First-principles data

A neutral H interstitial in K2HN3C3O3 (Cmcm) (24-atom cell) was studied in DFT-PBEsol, where its total spin moment per cell equals 1 μ_B and its highest spin moment of any atom equals 0.233 μ_B.

Ni substituting for Cu (Ni_Cu) in hexagonal delafossite CuO₂Y (1 out of 8) was studied in AK13, where its total spin moment per cell equals 0.998 μ_B and its highest spin moment of any atom equals 0.943 μ_B.

Within PBEsol+SOC, Ga substituting for Co in CoPtF6 (R-3) (1 in 4) is found to have a total spin moment per cell of 8.034 μ_B, a highest spin moment of any atom of 2.629 μ_B and a maximum absolute m_orb over all atomic sites of 0.093 μ_B.

Within DFT-PBEsol, Fe substituting for Ru (Fe_Ru) in Ru₂Co intermetallic (P-3m1) (1 out of 18) (remark: doubtful) is found to have a total spin moment per cell of 7.852 μ_B.

Within r2SCAN+D3(BJ), Cu substituting for Zn (Cu_Zn) (3-fold site) in MgZn₂WO₆ (magnesium zinc tungsten oxide) (R3) (1 out of 8) is found to have a total spin moment per cell of 1 μ_B and a highest spin moment of any atom of 0.658 μ_B.

Within DFT-r2SCAN, a neutral vacancy on the As sublattice (V_As) (site 2 of 2) in Al₅As₂In₂P₅ (R3m) (cell size N_atoms = 42) is found to have a total spin moment per cell of 1 μ_B and a highest spin moment of any atom of 0.086 μ_B.

In substituting for Sn (In_Sn) in Cd₂HfSnO₆ (cadmium hafnium tin oxide) (R3) (1 out of 4) was studied in DFT-PBEsol (remark: doubtful: the moment doesn't fit the electron count, so bands are partly filled on this k-mesh), where its total spin moment per cell equals 0.805 μ_B and its highest spin moment of any atom equals 0.053 μ_B.

Within PBEsol+SOC, Fe substituting for Mn (Fe_Mn) in TiMnO₄ (titanium manganese oxide) (I-4m2) (1 out of 5) is found to have a total spin moment per cell of 15.96 μ_B, a highest spin moment of any atom of 3.032 μ_B and a maximum absolute m_orb over all atomic sites of 0.024 μ_B.

Pb substituting for vanadium (Pb_V) in vanadium(III) nitride (I4₁md) (1 out of 18) was studied in r2SCAN+rVV10, where its total spin moment per cell equals 0.951 μ_B and its highest spin moment of any atom equals 0.408 μ_B.

A neutral native Y interstitial (Yᵢ) in Y₂ZrO₅ (yttrium zirconium oxide) (C2/c) (cell size N_atoms = 32) was studied in mTASK, where its total spin moment per cell equals 1 μ_B and its highest spin moment of any atom equals 0.400 μ_B.

Within DFT-r2SCAN, Ge substituting for Tl (Ge_Tl) in TlCoF₆ (thallium cobalt fluoride) (R-3) (1 out of 4) is found to have a total spin moment per cell of 15 μ_B.

Within AK13, neutral antisite Al on the P sublattice (Al_P) (site 3 of 7) in In₅GaAlP₇ (indium gallium aluminum phosphide) (R3m) (cell size N_atoms = 42) (remark: doubtful) is found to have a total spin moment per cell of 2 μ_B.

Within DFT-PBEsol, Sn substituting for Sb (Sn_Sb) in Cd₂La₂O₂PSb (P4mm) (1 out of 4) (remark: doubtful) is found to have a total spin moment per cell of 0.322 μ_B and a highest spin moment of any atom of 0.065 μ_B.

A neutral native N interstitial (Nᵢ) in Ca₃Li₄N₆Si₂ (C2/m) (cell size N_atoms = 30) was studied in r2SCAN+D3(BJ)-ATM, where its total spin moment per cell equals 1 μ_B and its highest spin moment of any atom equals 0.215 μ_B.

Neutral antisite Ga on the As sublattice (Ga_As) in Al₄AsGaP₄ (R3m) (cell size N_atoms = 70) was studied in PBEsol+D3 (remark: doubtful), where its total spin moment per cell equals 0.192 μ_B and its highest spin moment of any atom equals 0.025 μ_B.

Within DFT-PBEsol, Ni substituting for Hg in β-HgS (F-43m) (1 in 16) is found to have a total spin moment per cell of 2.032 μ_B and a highest spin moment of any atom of 1.054 μ_B.

A neutral vacancy on the Al sublattice (V_Al) in AlBGaN₃ (Cc) (cell size N_atoms = 36) was studied in DFT-r2SCAN, where its total spin moment per cell equals 3 μ_B and its highest spin moment of any atom equals 0.543 μ_B.

Within DFT-r2SCAN, a neutral vacancy on the Na sublattice (V_Na) in NBT (P4mm) (cell size N_atoms = 40) (remark: doubtful) is found to have a total spin moment per cell of 0.185 μ_B and a highest spin moment of any atom of 0.015 μ_B.

A neutral vacancy on the In sublattice (V_In) (site 4 of 4) in AsGaIn₂P₂ (Cm) (cell size N_atoms = 36) was studied in DFT-HSE06 (remark: doubtful), where its total spin moment per cell equals 1 μ_B.

Within DFT-r2SCAN, S substituting for Cl (S_Cl) in a sheet of tungsten dioxydichloride (25% S-doped) is found to have a total spin moment per cell of 1 μ_B and a highest spin moment of any atom of 0.659 μ_B.

Nb substituting for Cd (Nb_Cd) in cadmium diarsenide (I4₁22) (1 out of 8) was studied in MS2, where its total spin moment per cell equals 1.079 μ_B and its highest spin moment of any atom equals 0.802 μ_B.

Within AM05, a neutral Ru vacancy in Sr2RuFeO6 (C2/m) (40-atom cell) (remark: doubtful: the moment doesn't fit the electron count, so bands are partly filled on this k-mesh) is found to have a total spin moment per cell of 18.91 μ_B and a highest spin moment of any atom of 2.835 μ_B.

A neutral vacancy on the O sublattice (V_O) (3-fold site) in Ca₂MnO₆Sb (C2/m) (cell size N_atoms = 40) was studied in r2SCAN+rVV10 (remark: not the ground state), where its total spin moment per cell equals 16 μ_B and its highest spin moment of any atom equals 3.423 μ_B.

Within DFT-r2SCAN, Ir substituting for Ti (Ir_Ti) in LT-GePtTi (1 out of 8) is found to have a total spin moment per cell of 1.001 μ_B and a highest spin moment of any atom of 0.462 μ_B.